DFT results

When Ru2PtCoAl (I4mm, no. 107) is calculated with r2SCAN, the magnetic moment per atom is 0.7 Bohr magnetons per atom.